Calculated properties

crystal & case & theory & remark & O K-edge absorption onset at a cross section of 0.25 Mb [eV] & center of gravity of the O K-edge absorption from 528 to 548 eV [eV] & energy of the 1st of 3 peaks in the oxygen K-edge X-ray absorption spectrum [eV] & photon energy of O K-edge absorption peak 2 of 3 [eV] & O K-edge absorption peak energy (3rd of 3 peaks) [eV] \\
\hline
amorphous InGaZnO4 & O atom (neighbours Zn at 1.97 Å (which has 4 O), Zn at 1.98 Å (4 O), In at 2.09 Å (5 O), Zn at 2.27 Å (4 O); 2.37 Å from the defect) at an O vacancy (charge 0; the missing O was bonded to 1 In and 3 Zn; nearest metals Zn at 1.7 Å, Zn at 1.9 Å, In at 2.0 Å, Zn at 2.5 Å and Ga at 3.5 Å), 1 eV broadening, energy scale calibrated to ZnO's measured peak & r2SCAN with a full core hole & such values missed their lab check; a learned potential made the glass; it may ionize in a larger cell & 531.63 & 538.20 & 533.7 & 536.8 & 542.5 \\